Relaxed structures from a DFT study of CF2CCHCCF adsorbed on Al/Cu-terminated θ-CuAl2(101)

They can include metastable forms and reference structures, such as a clean host or a free molecule. Learned potentials proposed many of the starting structures, and made any amorphous part.

A slab (Al48C5Cu24F3H), relaxed in rev-vdW-DF2 with the first 30 atoms held:
81
Lattice="12.0884 0 0 -3.0221 11.6434 0 0 0 22.5" pbc="T T F"
Al 3.979 2.763 6
Al 10.023 2.763 6
Al 0.957 6.644 6
Al 7.001 6.644 6
Al -2.065 10.525 6
Al 3.979 10.525 6
Cu 0 1.254 6.348
Cu 6.044 1.254 6.348
Cu 3.022 5.135 6.348
Cu 9.066 5.135 6.348
Cu 0 9.016 6.348
Cu 6.044 9.016 6.348
Al 0.957 3.626 6.696
Al 7.001 3.626 6.696
Al 3.979 7.507 6.696
Al 10.023 7.507 6.696
Al 0.957 11.388 6.696
Al 7.001 11.388 6.696
Al 2.065 1.235 7.896
Al 8.11 1.235 7.896
Al -0.957 5.116 7.896
Al 5.088 5.116 7.896
Al 2.065 8.997 7.896
Al 8.11 8.997 7.896
Cu 3.022 3.607 8.244
Cu 9.066 3.607 8.244
Cu 0 7.488 8.244
Cu 6.044 7.488 8.244
Cu 3.022 11.369 8.244
Cu 9.066 11.369 8.244
Al 5.046 2.062 8.614
Al 11.102 2.082 8.6
Al 2.037 5.955 8.584
Al 8.083 5.955 8.578
Al -0.999 9.841 8.585
Al 5.1 9.849 8.623
Al 0.972 3.573 9.742
Al 6.972 3.596 9.7
Al 3.973 7.448 9.748
Al 10.046 7.417 9.694
Al 0.951 11.316 9.752
Al 7.025 11.376 9.785
Cu -0.022 5.901 10.138
Cu 6.005 5.929 10.122
Cu 3 9.804 10.134
Cu 2.969 2.03 10.154
Cu 9.022 2.06 10.154
Cu 9.037 9.804 10.175
Al 6.959 0.539 10.506
Al 10.029 4.329 10.538
Al 3.941 4.394 10.491
Al 0.966 8.238 10.492
Al 7.014 8.217 10.503
Al 0.858 0.52 10.561
Al -0.983 9.743 11.577
Al 5.03 9.711 11.634
Al 5.031 2.043 11.68
Al 8.022 5.815 11.665
Al 2.001 5.883 11.665
Al 11.025 2.002 11.813
Cu 9.106 8.075 11.916
Cu 3.029 0.419 12.021
Cu 8.957 0.355 11.995
Cu 0.035 4.295 12.027
Cu 5.963 4.349 12.001
Cu 3.016 8.196 12.027
Al 1.654 2.512 12.348
Al 7.833 2.885 12.264
Al -1.347 6.348 12.34
Al 4.659 6.431 12.339
Al 1.646 10.275 12.336
Al 7.755 10.268 12.294
C 9.963 1.265 13.523
C 8.759 1.927 13.724
C 8.373 10.993 14.073
C 10.816 0.604 14.419
F -2.35 9.185 14.803
F 8.146 1.749 14.945
C 9.186 10.379 14.967
H 11.015 1.06 15.397
F -2.546 10.863 16.152

A slab (Al48C5Cu24F3H), relaxed in rev-vdW-DF2 with the first 30 atoms held:
81
Lattice="12.0884 0 0 -3.0221 11.6434 0 0 0 22.5" pbc="T T F"
Al 3.979 2.763 6
Al 10.023 2.763 6
Al 0.957 6.644 6
Al 7.001 6.644 6
Al -2.065 10.525 6
Al 3.979 10.525 6
Cu 0 1.254 6.348
Cu 6.044 1.254 6.348
Cu 3.022 5.135 6.348
Cu 9.066 5.135 6.348
Cu 0 9.016 6.348
Cu 6.044 9.016 6.348
Al 0.957 3.626 6.696
Al 7.001 3.626 6.696
Al 3.979 7.507 6.696
Al 10.023 7.507 6.696
Al 0.957 11.388 6.696
Al 7.001 11.388 6.696
Al 2.065 1.235 7.896
Al 8.11 1.235 7.896
Al -0.957 5.116 7.896
Al 5.088 5.116 7.896
Al 2.065 8.997 7.896
Al 8.11 8.997 7.896
Cu 3.022 3.607 8.244
Cu 9.066 3.607 8.244
Cu 0 7.488 8.244
Cu 6.044 7.488 8.244
Cu 3.022 11.369 8.244
Cu 9.066 11.369 8.244
Al 5.061 2.062 8.575
Al 11.108 2.08 8.578
Al 2.06 5.978 8.591
Al 8.095 5.966 8.583
Al -0.987 9.831 8.611
Al 5.057 9.837 8.604
Al 7.022 3.536 9.709
Al 0.947 3.566 9.745
Al 0.941 11.336 9.739
Al 7.022 11.333 9.733
Al 10.022 7.443 9.756
Al 4.005 7.476 9.772
Cu 9.058 2.023 10.137
Cu 2.981 2.053 10.117
Cu -0.037 5.918 10.124
Cu 6.058 5.91 10.126
Cu 2.991 9.822 10.213
Cu 9.037 9.798 10.151
Al 0.942 0.505 10.495
Al 7.052 0.454 10.502
Al 3.993 4.337 10.492
Al 10.012 4.368 10.509
Al 0.923 8.295 10.532
Al 6.936 8.282 10.549
Al 5.033 2.003 11.578
Al 1.992 5.825 11.572
Al 11.081 1.998 11.664
Al 8.067 5.875 11.66
Al -0.958 9.812 11.684
Al 5.017 9.775 11.831
Cu 9.114 0.417 12.027
Cu 2.997 0.458 11.988
Cu 6.123 4.216 11.957
Cu -0.006 4.306 12.025
Cu 2.914 8.13 12.017
Cu 9.085 8.194 12.023
Al 4.812 6.272 12.209
Al 1.643 2.528 12.338
Al 7.762 2.496 12.345
Al -1.359 6.407 12.331
Al 7.758 10.324 12.331
Al 2.087 10.947 12.356
C 4.142 8.86 13.529
C 4.26 7.477 13.666
C 2.973 10.925 14.164
C 3.789 9.808 14.497
F 3.777 6.929 14.838
F 4.947 1.264 14.957
C 5.741 0.215 15.113
H 4.16 9.679 15.523
F 6.224 0.217 16.352

A slab (Al48C5Cu24F3H), relaxed in rev-vdW-DF2 with the first 30 atoms held:
81
Lattice="12.0884 0 0 -3.0221 11.6434 0 0 0 22.5" pbc="T T F"
Al 3.979 2.763 6
Al 10.023 2.763 6
Al 0.957 6.644 6
Al 7.001 6.644 6
Al -2.065 10.525 6
Al 3.979 10.525 6
Cu 0 1.254 6.348
Cu 6.044 1.254 6.348
Cu 3.022 5.135 6.348
Cu 9.066 5.135 6.348
Cu 0 9.016 6.348
Cu 6.044 9.016 6.348
Al 0.957 3.626 6.696
Al 7.001 3.626 6.696
Al 3.979 7.507 6.696
Al 10.023 7.507 6.696
Al 0.957 11.388 6.696
Al 7.001 11.388 6.696
Al 2.065 1.235 7.896
Al 8.11 1.235 7.896
Al -0.957 5.116 7.896
Al 5.088 5.116 7.896
Al 2.065 8.997 7.896
Al 8.11 8.997 7.896
Cu 3.022 3.607 8.244
Cu 9.066 3.607 8.244
Cu 0 7.488 8.244
Cu 6.044 7.488 8.244
Cu 3.022 11.369 8.244
Cu 9.066 11.369 8.244
Al 5.061 2.065 8.621
Al 11.108 2.087 8.592
Al 8.078 5.948 8.577
Al 2.039 5.962 8.584
Al -1.007 9.836 8.58
Al 5.081 9.851 8.621
Al 0.972 3.583 9.727
Al 6.987 3.589 9.729
Al 10.039 7.419 9.689
Al 3.967 7.444 9.76
Al 0.937 11.312 9.754
Al 7.038 11.375 9.763
Cu 2.981 2.036 10.139
Cu -0.022 5.926 10.134
Cu 5.997 5.906 10.138
Cu 2.943 9.785 10.137
Cu 9.02 2.061 10.155
Cu 9.094 9.789 10.207
Al 6.945 0.531 10.479
Al 10.047 4.328 10.519
Al 3.959 4.375 10.496
Al 7.011 8.175 10.469
Al 0.904 0.477 10.57
Al 0.735 8.338 10.598
Al 1.998 5.88 11.63
Al 4.941 9.701 11.641
Al 5.042 2.036 11.715
Al 11.051 2.021 11.739
Al 8.027 5.762 11.677
Cu 9.059 8.002 11.902
Cu 8.917 0.348 11.974
Cu 3.055 0.464 12.018
Cu 0.045 4.309 12.009
Cu 5.993 4.317 12.033
Cu 2.947 8.181 12.02
Al 7.575 10.164 12.194
Al 1.672 2.541 12.317
Al 7.865 2.808 12.345
Al 4.626 6.405 12.349
Al -1.277 9.916 12.284
Al -1.324 6.357 12.355
Al 1.581 10.271 12.358
C 10.161 1.259 13.422
C 8.931 1.792 13.737
C 8.527 10.895 13.752
C -2.316 10.196 14.136
C 11.158 0.49 14.171
F 9.493 8.943 14.718
H 11.69 1.006 14.984
F 8.39 1.558 14.976
F -1.575 10.878 15.092

A slab (Al48C5Cu24F3H), relaxed in rev-vdW-DF2 with the first 30 atoms held:
81
Lattice="12.0884 0 0 -3.0221 11.6434 0 0 0 22.5" pbc="T T F"
Al 3.979 2.763 6
Al 10.023 2.763 6
Al 0.957 6.644 6
Al 7.001 6.644 6
Al -2.065 10.525 6
Al 3.979 10.525 6
Cu 0 1.254 6.348
Cu 6.044 1.254 6.348
Cu 3.022 5.135 6.348
Cu 9.066 5.135 6.348
Cu 0 9.016 6.348
Cu 6.044 9.016 6.348
Al 0.957 3.626 6.696
Al 7.001 3.626 6.696
Al 3.979 7.507 6.696
Al 10.023 7.507 6.696
Al 0.957 11.388 6.696
Al 7.001 11.388 6.696
Al 2.065 1.235 7.896
Al 8.11 1.235 7.896
Al -0.957 5.116 7.896
Al 5.088 5.116 7.896
Al 2.065 8.997 7.896
Al 8.11 8.997 7.896
Cu 3.022 3.607 8.244
Cu 9.066 3.607 8.244
Cu 0 7.488 8.244
Cu 6.044 7.488 8.244
Cu 3.022 11.369 8.244
Cu 9.066 11.369 8.244
Al 5.056 2.074 8.583
Al 11.104 2.075 8.574
Al 2.044 5.956 8.586
Al 8.106 5.966 8.602
Al -0.976 9.837 8.601
Al 5.074 9.835 8.634
Al 0.984 3.529 9.722
Al 6.988 3.573 9.746
Al 0.972 11.331 9.734
Al 7.01 11.363 9.743
Al 3.978 7.436 9.754
Al 10.039 7.466 9.787
Cu 3 2.011 10.149
Cu 9.017 2.059 10.116
Cu 0.006 5.9 10.133
Cu 6.012 5.917 10.134
Cu 2.988 9.793 10.149
Cu 9.042 9.825 10.164
Al 0.977 0.439 10.522
Al 6.955 0.516 10.484
Al 10.034 4.346 10.511
Al 3.968 4.355 10.509
Al 0.897 8.263 10.55
Al 6.971 8.284 10.521
Al 11.06 1.959 11.596
Al 8.066 5.856 11.61
Al 5.015 1.991 11.67
Al 2.017 5.857 11.658
Al 5.047 9.804 11.695
Al -1.064 9.728 11.833
Cu 3.042 0.383 12.041
Cu 9.004 0.454 11.963
Cu 0.048 4.214 11.963
Cu 6.042 4.307 12.027
Cu 3.036 8.183 12.021
Cu 8.936 8.172 11.998
Al -1.193 6.369 12.248
Al 7.677 2.526 12.332
Al 4.667 6.389 12.334
Al 1.693 10.299 12.329
Al 7.851 10.581 12.349
Al 1.659 2.45 12.351
C -1.953 8.752 13.526
C -1.014 7.718 13.673
C 8.814 10.75 14.108
C -2.209 9.836 14.38
F -0.29 7.64 14.828
F 10.567 0.963 14.901
C 11.536 0.06 15.02
H -1.601 9.964 15.286
F 0.041 0.221 16.202
